Calculated properties

LDA predicts that AgNCO (Cmcm, no. 63) (+1.6% biaxial strain in the (010) plane, other dimensions held) (remark: doubtful: it relaxed to a cell whose proportions differ from the given one's by over 8%) has an energy relative to the unstrained cell of 0.785 meV/atom and a mean in-plane stress, positive in tension of 0.951 GPa.
PET-OMat-S (machine-learned potential) gives Pd3AgCu2 (P-3m1, no. 164) (+1.2% shear strain between [11-20] and [0001]) an energy relative to the unstrained cell of 0.309 meV/atom and a shear stress of 0.547 GPa.
TM gives HfTe (I41md) (+6.75% shear strain between [110] and [001]) an energy relative to the unstrained cell of 17.60 meV/atom and a shear stress of 3.786 GPa.
r2SCAN gives Li7TaO6 (R3, no. 146) (-2.25% biaxial strain in the (11-20) plane) an energy relative to the unstrained cell of 5.819 meV/atom and a mean in-plane stress, positive in tension of -4.544 GPa.
GFN1-xTB (tight binding) predicts that tungstenite (WS2) (P63/mmc, no. 194) (+0.75% uniaxial strain along [11-20]) has an energy relative to the unstrained cell of 0.573 meV/atom and a uniaxial stress, positive in tension of 1.415 GPa.
PBEsol gives chalcopyrite CuInS2 (I-42d) (-2% biaxial strain in the (100) plane) an energy relative to the unstrained cell of 3.995 meV/atom and a mean in-plane stress, positive in tension of -1.560 GPa.
PBEsol predicts that AlSb (F-43m) (-3% uniaxial strain along [111]) has an energy relative to the unstrained cell of 7.542 meV/atom and a uniaxial stress, positive in tension of -2.695 GPa.
LDA gives ordered Mg0.25Cd0.25Zn0.5O (I-4m2, no. 119) (+1% biaxial strain in the (001) plane) an energy relative to the unstrained cell of 1.896 meV/atom and a mean in-plane stress, positive in tension of 2.894 GPa.
r2SCAN gives ordered In0.4Al0.6As0.4Sb0.6 (R3m, no. 160) (-1.5% biaxial strain in the (0001) plane) an energy relative to the unstrained cell of 5.180 meV/atom and a mean in-plane stress, positive in tension of -1.946 GPa.
LDA predicts that KTe (Pbam) (-2.4% biaxial strain in the (001) plane, other dimensions held) has an energy relative to the unstrained cell of 6.227 meV/atom and a mean in-plane stress, positive in tension of -1.366 GPa.
r2SCAN+rVV10 gives ordered Sn0.2Si0.3Ge0.5 (R3m, no. 160) (+0.75% shear strain between [0001] and [1-100]) an energy relative to the unstrained cell of 0.180 meV/atom and a shear stress of 0.323 GPa.
PET-OMat-S (machine-learned potential) predicts that V6Mo3MnCr2 (Cmmm) (-1.2% uniaxial strain along [010]) has an energy relative to the unstrained cell of 0.696 meV/atom and a uniaxial stress, positive in tension of -1.399 GPa.
PBEsol+D3(BJ) predicts that Ba2HfSe4 (I4/mmm, no. 139) (+0.5% biaxial strain in the (001) plane) has an energy relative to the unstrained cell of 0.619 meV/atom and a mean in-plane stress, positive in tension of 0.662 GPa.
r2SCAN predicts that MgCdTe2 (P-4m2) (+3% biaxial strain in the (001) plane, other dimensions held) has an energy relative to the unstrained cell of 14.76 meV/atom and a mean in-plane stress, positive in tension of 2.244 GPa.
HSE06 predicts that Hf2Ge (I4/mcm, no. 140) (+1.5% uniaxial strain along [100]) has an energy relative to the unstrained cell of 2.619 meV/atom and a uniaxial stress, positive in tension of 3.141 GPa.
SevenNet-0 (machine-learned potential) predicts that Fe2BiSbO8 (Immm) (+0.8% uniaxial strain along [100]) has an energy relative to the unstrained cell of 0.476 meV/atom and a uniaxial stress, positive in tension of 1.569 GPa.
PET-OMat-S (machine-learned potential) predicts that Si2CGe (P3m1) (+0.8% biaxial strain in the (0001) plane) has an energy relative to the unstrained cell of 0.915 meV/atom and a mean in-plane stress, positive in tension of 1.204 GPa.
CHGNet 0.3.0 (machine-learned potential) predicts that FeSi-type RuSi (P213) (+3% uniaxial strain along [001], other dimensions held) has an energy relative to the unstrained cell of 4.226 meV/atom and a uniaxial stress, positive in tension of 3.132 GPa.
r2SCAN+rVV10 gives FeTaO4 (I-4m2, no. 119) (-3.6% biaxial strain in the (001) plane) an energy relative to the unstrained cell of 32.16 meV/atom and a mean in-plane stress, positive in tension of -11.42 GPa.
optB86b-vdW predicts that PdSe2 (Pbca, no. 61) (-2% uniaxial strain along [100]) has an energy relative to the unstrained cell of 1.259 meV/atom and a uniaxial stress, positive in tension of -1.186 GPa.
r2SCAN gives KTl2InBr4 (P2/m, no. 10) (-2.4% biaxial strain in the (100) plane, other dimensions held) an energy relative to the unstrained cell of 5.404 meV/atom and a mean in-plane stress, positive in tension of -1.033 GPa.
SevenNet-l3i5 (machine-learned potential) gives Sr2HfPtO6 (C2/m, no. 12) (+3% biaxial strain in the (001) plane) an energy relative to the unstrained cell of 16.84 meV/atom and a mean in-plane stress, positive in tension of 6.756 GPa.
SevenNet-0 (machine-learned potential) gives ZnS (P63mc, no. 186) (+3% biaxial strain in the (0001) plane, other dimensions held) an energy relative to the unstrained cell of 18.23 meV/atom and a mean in-plane stress, positive in tension of 4.505 GPa.
r2SCAN gives cinnabar-phase CdTe (+1% uniaxial strain along [1-100], other dimensions held) an energy relative to the unstrained cell of 0.621 meV/atom and a uniaxial stress, positive in tension of 0.635 GPa.